First-principles data

## bare bixbyite In2O3(111), etch step CCl4(g) → CCl3 (near the surface, with no covalent bond to it) + Cl (on 2 In), where the CCl3 is held as a cation (CCl4 breaking its C-Cl bond), 1.78 nm² cell
r2SCAN+rVV10 results
outward dipole moment of the cell with the products adsorbed, relative to the unreacted surface: 0.87 e Å

## SiH2Cl2 adsorbed on β-Si3N4(0001) carrying 6.0 Cl atoms and 6.0 NH groups per square nanometre, coverage 0.67 × 10¹⁴ cm⁻², molecular state
HSE06-D3//r2SCAN+rVV10 results
remark: not checked against measurements
adsorption energy E_ads (negative = exothermic): -0.31 eV

## hydroxylated α-cristobalite SiO2(101) (single silanols, 4.9 OH/nm²), band of the Si-O stretch of OH bonded to Hf and Si (one mode per cell) at the reacting site before the step O-HfCl3* + H2 → O-HfHCl2* + HCl (earlier: HfCl4 binds at O-H and loses Cl as HCl), 1.6 nm² per periodic cell
PBEsol results
remark: not checked against measurements; less sure, as it couples to atoms that were held; rough, from few k-points
total in-plane IR intensity per cell (both components added): 500 km/mol

## p(2×2) asymmetric-dimer reconstruction of clean Ge(100), Si atom (in C4H13N2Si; bonded to H and 2 N, and to Ge of the surface) of the adsorbed product of the step SiH(NMe2)3 → SiH(NMe2)2* + NMe2*, at a coverage of 0.78/nm²
r2SCAN on r2SCAN+rVV10 geometries results
remark: the product may have lower forms
ground-state partial charge on Si from Bader analysis: 2.19 e
Bader charge on Si in the core-hole state, including the charge of the hole: 1.62 e
number of electrons gained by the adsorbate on core-hole formation from Bader analysis, which overestimates the charge transfer: 0.73

## SiBrI3* → SiBrI2* + I* on the Mo/Si-terminated (110) surface of tetragonal MoSi2
rev-vdW-DF2 results
remark: the barrier may be too low, as DFT didn't follow the whole path
Si-I separation at the saddle point for the dissociating bond: 3.81 angstrom
TS imaginary mode frequency with a frozen slab (absolute value): 35 1/cm
Q_ads^TS (Bader, net): -0.69 e
zero-point energy correction to the forward activation energy: 0.00 eV

## polar Pca2₁ ZrO2 containing Ga on 6.25% of cation sites together with compensating O-site vacancies on 1.56% of O sites, Zr30Ga2O63 SQS (one configuration), (001) film strained biaxially by 0%, collective polarization reversal with role reversal of polar and spacer layers
LDA results
remark: the same calculation in r2SCAN+rVV10 missed its lab check; real films switch at far lower fields
intrinsic coercive field from max. dE/dP along the path, forward switching: 6.4 MV/cm
E_c (intrinsic, max. path slope, backward): 4.5 MV/cm

## the aqueous cleavage of the Ge-O bond of Ge(GeH3)3-OH (a cluster model of germanium) by OH⁻, 3 further explicit waters, etchant at 1 mol/L, associative path
LC-ωPBE-D3(BJ)/SMD//B3LYP-D4 results
remark: this method missed its lab check
ΔG of the reactant complex vs. separated reactants (25 °C): 15.4 kJ mol⁻¹
ΔG of the adduct intermediate with respect to the separate reactants at 25 °C: 38.1 kJ mol⁻¹
free-energy change from the separated reactants to the second transition state (Ge–O bond scission accompanied by hydrogen transfer) at 25 °C: 37.7 kJ mol⁻¹
relative Gibbs energy of the post-reaction complex (25 °C, separated reactants as zero): 13.8 kJ mol⁻¹

## hexagonal wurtzite Al0.67Sc0.33N(0001) slab between the Ti-terminated (111) surfaces of two TiN electrodes shorted together, 8 cation planes thick, ordered alloy with zigzag chains of the rarer cation, rock-salt TiN strained to fit the film, single domain, with Mg in place of all the outermost cations at its top interface, polarized away from the top interface, at the interface that the polarization points away from
r2SCAN+rVV10 results
remark: not checked against measurements; the electrode is strained by up to 5.6%
vertical distance between the outermost film cations and the electrode's surface plane: 2.56 angstrom
buckling Δz of the first electrode plane: 0.03 angstrom
Bader charge per unit area of the electrode half nearer the interface: 9.53 e/nm²
⟨q_Bader⟩ of the film's outermost N atoms: -2.03 e
maximum N–cation rumpling at the film's termination (positive for N outward): 1.21 angstrom

## a-InGaZnO (In:Ga:Zn = 1:3:6), Zn atom (bonded to 4 O; 3.26 Å from the defect) at interstitial H (charge +1; as a hydroxyl; nearest metals Zn at 2.2 Å, Zn at 2.4 Å, Ga at 2.4 Å, In at 2.7 Å and Zn at 2.8 Å)
HSE06 on r2SCAN geometries results
remark: such values missed their lab check; a learned potential made the glass
C_Q (e²qQ/h) of ⁶⁷Zn: 22.7 MHz

## β-Ga2O3 [No. 12], iron atom occupying a gallium lattice site complexed with an indium atom occupying a gallium lattice site (Fe_Ga–In_Ga), charge +1, spin 2, on the Ga site with 6 O at a mean 2.00 Å and the Ga site with 6 O at a mean 2.00 Å, about C1 symmetry, nucleus: O with 1 Fe at 1.82 Å, 1 Ga at 1.89 Å and 1 In at 2.17 Å, 1.82 Å from the atom with the most spin
HSE06 results
remark: the ground state is unsure
isotropic ¹⁷O hyperfine constant A_iso: -7.27 MHz
¹⁷O anisotropic HFCC A_aniso (A∥ = A_iso + 2A_aniso): 4.56 MHz
eQV_zz/h at the ¹⁷O nucleus: -5.86 MHz
η_EFG: 0.80
spin-up minus spin-down electron count in the atom's Voronoi cell: 0.032 electrons
s contribution to the site's PAW-sphere spin magnetisation: 0.003 electrons

## Si(100)-(2×1) surface with every surface dimer terminated by one Cl per atom, etch step Cl(g) → Cl (on its neighbour Si), with the surface's C-Si (the named bond) parted (the first reaction of Cl• near the C-Si dimer bond of (*Si)2(*SiCl)CCl; C in place of the reacting Si atom), 1.18 nm² slab cell
rev-vdW-DF2//r2SCAN+rVV10 results
remark: r2SCAN+rVV10 missed its lab check on barriers; another bond may react more easily; semilocal DFT tends to lower or remove radicals' barriers; the etchant has already bound at the start; the saddle may be that of another motion; without the halogen atom's spin-orbit coupling
transition state energy with respect to the separated reactants: -0.41 eV

## HfZrO4 [Pc], Ga on Hf's site next to interstitial H, polar orthorhombic phase, Hf and Zr in alternate (001) planes, charge -1, spin 1/2, about C1 symmetry, nucleus: O with 1 H at 1.02 Å, 2 Zr at 2.17 to 2.29 Å and 1 Hf at 2.19 Å, 2.91 Å from the atom with the most spin
HSE06 results
remark: this charge is never the stable one
¹⁷O HFC principal value A_ii (lowest in magnitude): -62.0 MHz
intermediate-magnitude principal value of the ¹⁷O hyperfine tensor: -62.0 MHz
¹⁷O HFC principal value A_ii (greatest in magnitude): -105 MHz
core contribution to the ¹⁷O Fermi contact term: 10.9 MHz

## hydroxylated α-Al2O3(1-102) slab bearing 4.1 terminal and 4.1 bridged OH per square nanometer of surface, band of the antisymmetric deformation of CH3 bonded to Si (6 modes per cell) at the reacting site after the step O-H* + SiMe3(NMe2) → O-SiMe3* + HNMe2, 1.2 nm² per periodic cell
r2SCAN+rVV10 results
remark: such values missed their lab check in r2SCAN+rVV10; the product may have lower forms
intensity-weighted harmonic frequency ΣI_iω_i/ΣI_i: 1454 1/cm
harmonic frequency of the deuterated isotopologue (D replacing H): 1049 1/cm

## surface reaction Ni(CH3)Cl* + H* → NiCl* + CH4* on the Al-terminated NiAl(100) surface
optB88-vdW//rev-vdW-DF2 results
remark: this method puts whole depositions too far uphill
surface reaction energy ΔE, each adsorbate in its own cell: 0.54 eV

## orthorhombic PbZrO3, Er-for-Pb substitution, 4h Wyckoff site, 8 O neighbours, mean distance 2.73 Å
HSE06 results
remark: the carriers may be the host's own; this method missed its lab check
maximum stable charge state: 1 e

## fragmentation Ta(CH3)3(NH)Cl2(a) → Ta(CH3)3Cl2(a) + NH(a) on (10-11)-oriented ε-TaN with nitrogen termination
r2SCAN+rVV10//rev-vdW-DF2 results
remark: this method puts whole depositions too far uphill
surface reaction energy ΔE, each adsorbate in its own cell: -1.11 eV